formula  symmetry  system  theory  remark  ²⁹Si principal hyperfine coupling constant (smallest in magnitude) [MHz]  intermediate-magnitude principal value of the ²⁹Si hyperfine tensor [MHz]  ²⁹Si A-tensor eigenvalue of greatest magnitude [MHz]
4H-SiC  P63mc  Mg on Si's site next to O on C's site, 4H polytype, charge -1, spin 1/2, on the hexagonal site of C and the quasi-cubic site of Si, about Cs symmetry, nucleus: Si with 3 C at 1.84 Å, with the most spin  HSE06  the isotropic part lacks core polarization  -52.8  -52.8  -209